Formula, Space group, Case, Theory, Remark, Result
SnZr2, "I4/mmm, tetragonal", "(101) slab, 13.8 Å thin film", r2SCAN meta-GGA, -, density of states within about 0.2 eV of the Fermi level 0.718 states/eV per atom
Ir2USi2, "P4/nmm, tetragonal", "(100) slab, 4.1 Å thin film", PBEsol+SOC, not the ground state, "density of states within about 0.2 eV of the Fermi level 1.347 states/eV per atom; largest spin moment on one atom 1.347 μB; largest orbital moment on one atom, in size 1.908 μB"
SnPd2Ca, -, "thin (001)-oriented layer, slab thickness of about 11 Å, indexed in the ordered cell, Ca atoms nearest the surface replaced with Sr", DFT-LDA, -, density of states within about 0.2 eV of the Fermi level 0.397 states/eV per atom
YPt2In, P21/m, "(010) surface, 4.4 Å film", r2SCAN meta-GGA, doubtful, density of states within about 0.2 eV of the Fermi level 0.409 states/eV per atom
AuIn2Sn2Sb, R-3m, "(11-20) surface, 10.7 Å film", HSE06 hybrid DFT, doubtful, density of states within about 0.2 eV of the Fermi level 0.444 states/eV per atom
SnCu2LaSb, "P4/nmm, tetragonal", "(110) slab, 8.8 Å thin film", DFT-LDA, -, density of states within about 0.2 eV of the Fermi level 0.418 states/eV per atom
Pd3FeTi4, "P4/mmm, tetragonal", "(110) slab, 10.0 Å thin film", DFT (PBEsol), -, density of states within about 0.2 eV of the Fermi level 1.063 states/eV per atom
Y2ZrN3, P-3m1, "(10-10) surface, 11.6 Å film", vdW-DF3-opt2, -, density of states within about 0.2 eV of the Fermi level 0.272 states/eV per atom
PdAu2Cu2Zn2, C2/m, "(001) surface, 12.5 Å film", r2SCAN meta-GGA, doubtful, density of states within about 0.2 eV of the Fermi level 0.292 states/eV per atom
Ni5Ir4, "I4/mmm, tetragonal", "(110) slab, 16.5 Å thin film", r2SCAN meta-GGA, -, density of states within about 0.2 eV of the Fermi level 1.504 states/eV per atom
Ga2In2Mg, "P4/mbm, tetragonal", "(100) slab, 7.2 Å thin film", r2SCAN meta-GGA, doubtful, density of states within about 0.2 eV of the Fermi level 0.346 states/eV per atom
Mo4Ti, "R-3m, rhombohedral", "(0001) slab, 13.6 Å thin film", r²SCAN+rVV10, -, density of states within about 0.2 eV of the Fermi level 0.620 states/eV per atom
PdCo3, -, "thin (0001)-oriented layer, ≈8 Å thick, Pd → W substitution at the outermost Pd sites", TM, -, density of states within about 0.2 eV of the Fermi level 1.181 states/eV per atom; spin polarisation near the Fermi level -39.49 %; largest spin moment on one atom 1.422 μB
Au2PtY, "I4/mmm, tetragonal", "(100) slab, 4.1 Å thin film", DFT (PBEsol), doubtful, density of states within about 0.2 eV of the Fermi level 0.572 states/eV per atom
ordered Ba0.75Sr0.25, "C2/m, monoclinic", -, HSE06 hybrid DFT, -, density of states within about 0.2 eV of the Fermi level 1.118 states/eV per atom
ordered Sn0.5Ge0.5, "Pmma, orthorhombic", "(001) slab, 18.5 Å layer with hydrogen surface passivation", optPBE-vdW, -, density of states within about 0.2 eV of the Fermi level 0.054 states/eV per atom
WNbTa2C3, "R3m, rhombohedral", "(11-20) slab, 4.6 Å thin film", r2SCAN meta-GGA, -, density of states within about 0.2 eV of the Fermi level 0.402 states/eV per atom
Sc3PdAl3Si2, P-62m, "(10-10) surface, 11.4 Å film", HSE06 hybrid DFT, -, density of states within about 0.2 eV of the Fermi level 0.195 states/eV per atom
FeLaSi2, "Cmcm, orthorhombic", "(100) slab, 10.3 Å thin film", r2SCAN meta-GGA, -, density of states within about 0.2 eV of the Fermi level 0.466 states/eV per atom; largest spin moment on one atom 2.677 μB
ScLa4Mg3, "P4/mmm, tetragonal", "(110) slab, 5.5 Å thin film", HSE06 hybrid DFT, -, density of states within about 0.2 eV of the Fermi level 1.219 states/eV per atom
PbO2, -, "thin (010)-oriented layer, ≈15 Å thick, O → Se substitution at the outermost O sites", BEEF-vdW, -, density of states within about 0.2 eV of the Fermi level 0.137 states/eV per atom
PdRuYLa, "F-43m, cubic", "(110) slab, 4.9 Å thin film", HSE06 hybrid DFT, -, density of states within about 0.2 eV of the Fermi level 0.456 states/eV per atom
CuNiZr2, "P21/m, monoclinic", "(001) slab, 17.8 Å thin film", HSE06 hybrid DFT, -, density of states within about 0.2 eV of the Fermi level 0.524 states/eV per atom
GaAu4Hf, -, "thin (100)-oriented layer, approximately 7 Å in thickness, {110}-oriented in the parent tetragonal frame, silver in place of the outermost gold", r2SCAN meta-GGA, -, density of states within about 0.2 eV of the Fermi level 0.502 states/eV per atom